Crystal & Symmetry & System & Functional & ΔE vs. the undeformed cell [meV per atom] & Mean biaxial stress (tension positive) [GPa] \\
\hline
ordered FeSn$_{0.25}$Ge$_{1.75}$ & Amm2 & under biaxial strain of +2% in the (100) plane, other dimensions fixed & SevenNet-l3i5 (machine-learned potential) & 8.859 & 4.373 \\